Computed values

At the LDA level, TaHfCN (R3m) shows a formation energy per atom of -1.37 eV/atom.
At the SevenNet-l3i5 (machine-learned potential) level, a freestanding sheet of TiSnSe4 (titanium tin selenide) shows a formation energy per atom of -0.73 eV/atom.
According to LAK, TiSiC2 (P3m1) has a formation energy per atom of -0.22 eV/atom.
At the PBEsol level, ScAlN2 (P3m1) (remark: doubtful: it includes the strain energy of another functional's geometry) shows a formation energy per atom of -1.51 eV/atom.
At the r2SCAN+D3(BJ) level, WHfS2Se2 (Pm) shows a formation energy per atom of -1.02 eV/atom.
At the LDA level, intermetallic Au2BiSn (P-6m2) shows a formation energy per atom of -0.14 eV/atom.
According to PBE+D3(BJ), Sn2Ge2SSe7 (Cm) has a formation energy per atom of -0.27 eV/atom.
At the LDA level, Zr2TiVSi4 (zirconium titanium vanadium silicide) (Pmm2) shows a formation energy per atom of -0.59 eV/atom.
At the LDA level, Ti3ReS4Se4 (P-6m2) (remark: doubtful: it includes the strain energy of another functional's geometry) shows a formation energy per atom of -0.94 eV/atom.
At the r²SCAN level, ordered Cd0.5Mg0.5Te (P3m1) shows a formation energy per atom of -0.81 eV/atom.
At the PBEsol level, KSrFe4As4 (potassium strontium iron arsenide) (C2/m) shows a formation energy per atom of -0.42 eV/atom.
According to WC, ordered Ge0.5Sn0.5Cl2 (C2/m) (remark: doubtful: it includes the strain energy of another functional's geometry) has a formation energy per atom of -0.89 eV/atom.
According to PBE, Ho3V4RhB2 (holmium vanadium rhodium boride) (P4/mbm) has a formation energy per atom of -0.03 eV/atom.
At the LDA level, Mg2Cd3HgTe6 (magnesium cadmium mercury telluride) (Cm) (remark: doubtful: it includes the strain energy of another functional's geometry) shows a formation energy per atom of -0.41 eV/atom.
According to WC, PtPd2NiSi4 (Pm) (remark: doubtful: it includes the strain energy of another functional's geometry) has a formation energy per atom of -0.62 eV/atom.
At the LDA level, ordered BaZr0.5Ti0.5O3 (P4/mmm) shows a formation energy per atom of -3.63 eV/atom.
According to PET-OMat-S (machine-learned potential), NiSi2 (nickel silicide) (I4/mcm) has a formation energy per atom of -0.23 eV/atom. In experiments on NiSi2 (CaF2 type, Fm-3m), the formation enthalpy is -20.7 kcal/mol.
According to SCAN, intermetallic Hf4PtZn (C2/m) (remark: doubtful: it includes the strain energy of another functional's geometry) has a formation energy per atom of -0.57 eV/atom.
According to r²SCAN, BiPd (Cmc21) (remark: doubtful: it includes the strain energy of another functional's geometry) has a formation energy per atom of -0.25 eV/atom.
At the MACE-MPA-0 (machine-learned potential) level, CaIn2SbP (P63mc) shows a formation energy per atom of -0.48 eV/atom.
At the SevenNet-l3i5 (machine-learned potential) level, Na4BaCS (P-6m2) shows a formation energy per atom of 0.09 eV/atom.
According to PET-OMat-S (machine-learned potential), HfSe2 (hafnium selenide) (P63/mmc) (remark: doubtful: it includes the strain energy of another functional's geometry) has a formation energy per atom of -1.14 eV/atom.
At the PET-OMat-S+D3(BJ) (machine-learned potential) level, CsInP2S6 (Imm2) shows a formation energy per atom of -0.58 eV/atom.
According to PBEsol, PdNi3GeSi (P3m1) has a formation energy per atom of -0.47 eV/atom.
According to PBE, Zr3Nb3SnSb (zirconium niobium tin antimonide) (R3) (remark: doubtful: it includes the strain energy of another functional's geometry) has a formation energy per atom of -0.26 eV/atom.
At the LDA level, MnS2 (Pa-3) shows a formation energy per atom of -0.74 eV/atom. In experiments on MnS2 (hauserite, Pa-3), the formation enthalpy is -223.8 kJ/mol (298.15 K).
At the MACE-MPA-0 (machine-learned potential) level, AuAlO2 (P3m1) shows a formation energy per atom of -1.53 eV/atom.
At the r²SCAN level, cubic double perovskite CoPb2TeO6 (remark: not the ground state) shows a formation energy per atom of -1.24 eV/atom.
At the r²SCAN level, PdIrSi (palladium iridium silicide) (P-62m) shows a formation energy per atom of -0.55 eV/atom.
At the MACE-MPA-0 (machine-learned potential) level, ordered Sc0.8Al0.1In0.1N (P-1) shows a formation energy per atom of -1.63 eV/atom.
According to r²SCAN, Ta5SiC6 (P31m) has a formation energy per atom of -0.36 eV/atom.
According to WC, InBP2 (P3m1) has a formation energy per atom of 0.14 eV/atom.